Within GGA-PBEsol, a substitutional palladium impurity at the ruthenium site (PdRu) in Ta-Ru-Co compound TaRuCo2 (P4/mmm, no. 123) (x_Pd = 25%) is found to have a DOS within ~0.4 eV of E_F of 1.004 states/eV per atom.